Calculated properties

Cs₂Rb₂OBr₂ (#139) | MACE-MPA-0 (machine-learned potential) | energy of mixing from Rb4OBr2 and Cs4OBr2 in the I4/mmm structure: -22.87 meV/atom
Cs₃RbOBr₂ (#71) | vdW-DF-C09 (remark: doubtful: it includes the strain energy of another functional's geometry) | energy of mixing from Rb4OBr2 and Cs4OBr2 in the I4/mmm structure: -12.40 meV/atom